First-principles data

1. SiHOC(CH3)(CHC(CH3)(O)) adsorbed on Mo(321): rev-vdW-DF2 C-H bond length of the adsorbed species 1.17 Å, O-Si bond length of the adsorbed species 1.69 Å, Si-H bond length of the adsorbed species 1.70 Å
2. SiH3CH3 adsorbed on Ni/Si-terminated NiSi(111): rev-vdW-DF2 C-H bond length of the adsorbed species 1.10 Å, C-Si bond length of the adsorbed species 1.87 Å, d_max(Si-H) within the adsorbate 1.54 Å
3. CH2CHCH2 adsorbed on Co/Si-terminated CoSi(100) precovered with 8.5 SiCl per nm², 1.17 nm² cell: rev-vdW-DF2 (remark: the program warned about an electronic state; an adsorbed state may be short-lived; the search may have missed a lower arrangement of the layer) C-H bond length of the adsorbed species 1.09 Å, d_C–C of the adsorbed species 1.38 Å
4. SiCl3CH3 adspecies on the Si termination of NiSi2(111): rev-vdW-DF2 C-H bond length of the adsorbed species 1.10 Å, C-Si bond length of the adsorbed species 1.85 Å, d_max(Si-Cl) within the adsorbate 2.06 Å
5. Ru(CH2CHCHCHCHCH)(CO)3 (with cyclic CH2CHCHCHCHCH) adsorbed on the Ru(0001) slab: rev-vdW-DF2 (remark: some starts fell apart, so it may be short-lived) C-H bond length of the adsorbed species 1.15 Å, d_max(C-O) within the adsorbate 1.26 Å
6. SiBr3CH3 adspecies on the Si termination of TaSi2(10-12): rev-vdW-DF2 C-H bond length of the adsorbed species 1.10 Å, C-Si bond length of the adsorbed species 1.85 Å, Si-Br bond length of the adsorbed species 2.23 Å
7. Al(C2H5)2(acac) on CoAl(110) terminated by both Al and Co, acac: acetylacetonate: rev-vdW-DF2 (remark: the program warned about an electronic state) C-H bond length of the adsorbed species 1.16 Å, Al-O bond length of the adsorbed species 1.86 Å, d_max(C-O) within the adsorbate 1.47 Å
8. Mo(CH3NCH2)(N(CH3)2) adsorbed on Mo/N-terminated β-Mo2N(001): rev-vdW-DF2 C-H bond length of the adsorbed species 1.15 Å
9. Ru(C2H5)Cl3 adspecies on the Al termination of RuAl(100): rev-vdW-DF2 C-H bond length of the adsorbed species 1.16 Å, d_max(Ru-Cl) within the adsorbate 2.54 Å
10. SiBr3CH3 adspecies on the Si termination of C54 TiSi2(111): rev-vdW-DF2 C-H bond length of the adsorbed species 1.10 Å, C-Si bond length of the adsorbed species 1.85 Å, Si-Br bond length of the adsorbed species 2.23 Å
11. AlH(CH3)Br adsorbed at the Al-terminated γ-TiAl(110) surface: rev-vdW-DF2 (remark: some starts fell apart, so it may be short-lived) C-H bond length of the adsorbed species 1.10 Å, Al-H bond length of the adsorbed species 1.80 Å
12. SiCl3CH3 adspecies on the Si termination of Mo3Si(110): rev-vdW-DF2 C-H bond length of the adsorbed species 1.10 Å, C-Si bond length of the adsorbed species 1.84 Å, d_max(Si-Cl) within the adsorbate 2.08 Å
13. SiF3CH3 adsorbed on (112)-oriented, Si-terminated tetragonal MoSi2 after prior adsorption of 14.5 F atoms/nm², lateral cell area: 1.24 nm²: rev-vdW-DF2 (remark: the surface itself rearranges; the layer rearranges into a lower form than its reference; an adsorbed state may be short-lived; may include a further rebuilding of the surface) C-H bond length of the adsorbed species 1.10 Å, C-Si bond length of the adsorbed species 1.83 Å, d_max(Si-F) within the adsorbate 1.61 Å
14. C2H6(ads) on NiAl(110) with Al/Ni termination: rev-vdW-DF2 C-H bond length of the adsorbed species 1.10 Å, d_C–C of the adsorbed species 1.52 Å
15. CH4/W(110): rev-vdW-DF2 C-H bond length of the adsorbed species 1.10 Å
16. C2H6 adspecies on the Al termination of Al3Ti(110): rev-vdW-DF2 C-H bond length of the adsorbed species 1.10 Å, d_C–C of the adsorbed species 1.53 Å
17. SiI3CH3 on Si-terminated tetragonal WSi2(112): rev-vdW-DF2 C-H bond length of the adsorbed species 1.10 Å, C-Si bond length of the adsorbed species 1.87 Å, d_max(Si-I) within the adsorbate 2.50 Å
18. Al(CH3CH(CH2)CH3)2(EtCp) adsorbed on Al/Ir-terminated IrAl(110): rev-vdW-DF2 C-H bond length of the adsorbed species 1.15 Å
19. CH4 adspecies on the Al termination of Al3Ta(110): rev-vdW-DF2 C-H bond length of the adsorbed species 1.10 Å
20. CH3C(CH2)NCHC adspecies on the Si termination of CoSi2(111): rev-vdW-DF2 C-H bond length of the adsorbed species 1.17 Å